compound  symmetry  case  method  remark  result
MoSi2 thermal ALD with alternating MoOCl4 and SiH3N(CH3)2 pulses, MoOCl4 first, on Si-terminated tetragonal MoSi2(112)  -  doses: 10 Pa for 2 s then 100 Pa for 10 s, with 5 s purges  a mean-field microkinetic model on rev-vdW-DF2 (worse than guessing on published processes)  this model missed its lab check; some by-products' volatility is assumed; saturation is unsure, as dense layers rebuild the surface; no growth of MoSi2, with solid SiO2 favoured; that may be false, as this functional puts deposition too far uphill; not yet steady  net Mo loading per cycle at T = 100 °C 0.00 atoms/nm²; net Si loading per cycle at T = 100 °C -0.012 atoms/nm²
gaseous IrF3(OH)  -  name: trifluoro(hydroxo)iridium  PBE0-D3(BJ)//ωB97X-D3(BJ)  not checked against measurements  VEA 3.35 eV; adiabatic electron affinity EA_ad 3.64 eV; vertical detachment energy (VDE) of the anion 4.03 eV
single H substituting for one O in amorphous Ga–Zn oxide of composition Ga:Zn = 1:5  -  -  DD-PBE0  a learned potential made the glass; not checked against measurements  reaction energy per H for filling the vacancy with H from H2(g), standard deviation over sites (q = 0 empty, q = +1 filled, E_F at CBM) 0.28 eV; reaction energy per H for filling the vacancy with H from H2(g), standard deviation over sites (q = +2 empty, q = +1 filled, E_F at CBM) 0.52 eV
the aqueous cleavage of the Nb-O bond of NbO(OH)2-ONbO(OH)2 (a cluster model of Nb2O5) by HF with H3O⁺  -  3 further explicit waters, etchant at 1 mol/L, its parts already together, a second alternative to the lowest path found, a path on which the metal first binds the new group  LC-ωPBE-D3(BJ)/SMD//B3LYP-D4  this method missed its lab check; rough, as a constrained structure stands in for a saddle; the metal has fewer neighbors than in many solids, so may react far more easily than its film; the metal may hold too few waters; ωB97M-V's barriers on metals are below measured ones; forms with a further bridge, which can be much lower, were left out  free energy of activation ΔG_act (25 °C, max. rise from reactants or any prior minimum) 52.9 kJ mol⁻¹
planar defect with a translation vector near [0.63 -0.63 0.5] derived from the (1 1 0) anti-phase boundary of shift 1/2[1 -1 1] in RuAl with the CsCl structure  -  -  r²SCAN  it slid to another displacement vector as it relaxed  maximum interstitial hole radius, hole centre to nearest atom centre 1.80 Å
CuAl  C2/m  Al vacancy, site of multiplicity 2 and symmetry 2/m, cell with β = 125°  RPBE + dilute-defect thermodynamics  the same calculation in r2SCAN missed its lab check on diffusion in compounds  apparent activation energy of defect formation at 300 °C in the perfectly stoichiometric compound 0.81 eV; Arrhenius formation energy at 300 °C in Al-rich material (0.2 at.% excess Al) 1.07 eV; Arrhenius formation energy at 300 °C in Cu-rich material (0.2 at.% excess Cu) 0.64 eV
gaseous AsH2(NHtBu)  -  name: (tert-butylamino)arsine  ωB97X-D3(BJ)  -  zero point energy (ZPE) 4.241 eV
otherwise H-covered Si(110)  -  band of the Si-H stretch of SiH bonded to Ge and two Si (one mode per cell) at the reacting site after the step SiH4(g) → SiH3* + H* (at two bonded surface atoms (bare Ge and bare Ge)), 1.3 nm² cell  r²SCAN+rVV10  the product may have lower forms  d_avg of the bonds involved in the stretching mode 1.494 Å; Cartesian IFC between the bonded atoms in the bond direction 15.9 eV/Å²
4H-silicon carbide  -  interstitial B (B_{i}), 4H, q = +3, without phonon-carrier scattering, n_def = 1×10²⁰ cm⁻³  HSE06 (partly with r²SCAN force constants) + T-matrix and Boltzmann transport  the same calculation in r2SCAN missed its lab check on dopants that give free carriers; the defect's scattering is probably a little low; from a small supercell, whose images affect the defect strongly  mean phonon-defect scattering rate at 2 THz (force-constant perturbation only) 0.013 ns⁻¹; mean phonon-defect scattering rate at 3 THz (force-constant perturbation only) 0.091 ns⁻¹; mean phonon-defect scattering rate at 4 THz (force-constant perturbation only) 0.40 ns⁻¹; mean phonon-defect scattering rate at 6 THz (force-constant perturbation only) 4.1 ns⁻¹; mean phonon-defect scattering rate at 8 THz (force-constant perturbation only) 43 ns⁻¹; mean phonon-defect scattering rate at 12 THz (force-constant perturbation only) 140 ns⁻¹
Ga/Ta co-substituted ZrO2 (monoclinic, P21/c) with cation fractions of 12.5% and 12.5%, respectively  -  fully relaxed Zr24Ga4Ta4O64 supercell, one special quasi-random structure  r²SCAN+rVV10  not checked against measurements  shortest edge length of the pseudo-cubic unit cell 5.086 Å; intermediate edge length of the pseudocubic cell 5.117 Å; maximum pseudocubic lattice parameter 5.316 Å
TiCl4 adsorbed on bare α-Al2O3(0001)  -  coverage 0.73 per nm², intact  rev-vdW-DF2//r²SCAN+rVV10  not checked against measurements; partly dissociated, with a bond stretched by over 18%  adsorption energy, defined as E(adsorbate/surface) − E(surface) − E(free adsorbate) -3.15 eV
amorphous phase of In-Ga-Zn-O with 1:1:2 cation stoichiometry  -  O atom (bonded to 1 In, 2 Ga and 1 Zn; 3.19 Å from the defect) at an O vacancy (charge +2; the missing O was bonded to 2 In and 1 Ga; nearest metals In at 2.2 Å, Ga at 2.5 Å, In at 2.5 Å, Zn at 3.4 Å and In at 3.9 Å)  r²SCAN  not checked against measurements; a learned potential made the glass; includes a lasting rearrangement of the glass; without the cell's charged background, about 0.2 eV higher per unit of positive charge; with the core hole its sign may differ  O 1s BE shift (initial state only) vs. mean O BE of the defect-free film 0.86 eV; O 1s binding energy shift without final-state effects, relative to the same atom in the absence of the defect 0.27 eV
absorbed moisture (a single H2O, molecular or as two -OH groups) in amorphous indium-gallium-zinc oxide with a metal atom ratio of 1:1:4  -  at a site beside a void where it rests at charge 0 as two hydroxyls, with O bonded to In at 2.12 Å, In at 2.23 Å, and O bonded to Zn at 1.97 Å, In at 2.20 Å, Zn at 2.43 Å  DD-PBE0  a learned potential made the glass; not checked against measurements, and a related check on crystals missed; one site in one model; includes a lasting rearrangement of the glass  energy change on splitting the molecule into two hydroxyl groups -0.61 eV
N impurity replacing O at the 180° DW on (010) in the polar o-phase (Pca2_1) of Hf0.5Zr0.5O2  -  no sign change of the tetragonal order parameter at the wall, polar sheets in register, layer-by-layer cation order along c, charge -1 defect at (x, y, z) = (0.25, 0.25, 0.25) of the nonpolar parent cell, 4-fold O site, one every 53 Å² of wall, O remains in its metal tetrahedron during wall migration  PBEsol on r²SCAN+rVV10 geometries  not checked against measurements  intrinsic domain-wall motion barrier (no defect) for the same wall area 0.127 eV
wurtzite CoO(0001) with 5.7 bridging OH per nm² (a model of cobalt's native oxide)  -  reaction [C5H7O2]* + MoCl5 → Cl* + [C5H7O2]MoCl4* at a full inhibitor layer of acetylacetone (enol) (bound by Hacac + OH* → C5H7O2* + H2O; 2.8 per nm²), 1.40 nm² cell, gas at 10 Pa  transition-state theory on rev-vdW-DF2//r²SCAN+rVV10  not checked against measurements; from a constrained structure, not a true saddle; its electronic state is in doubt; the product can fall back, so it assumes a further step that takes 1 s; this method nearly closes the oxide's gap; with estimated vibrations  lg(r_net / s⁻¹) per site, competing pathways excluded, T = 250 °C -12.7; lg(r_net / s⁻¹) per site, competing pathways excluded, T = 400 °C -9.8; lg(r_net / s⁻¹) per site, competing pathways excluded, T = 550 °C -7.9
gas-phase reaction Sn(acac)2 → Sn(acac) + acac  -  acac: acetylacetonato  a collision-limit estimate on r²SCAN-D4//PBE0-D3(BJ)  not checked against measurements  log₁₀ of the upper-bound high-pressure-limit rate coefficient in s⁻¹ at 200 °C -17.2; log₁₀ of the upper-bound high-pressure-limit rate coefficient in s⁻¹ at 300 °C -10.5; log₁₀ of the upper-bound high-pressure-limit rate coefficient in s⁻¹ at 400 °C -5.9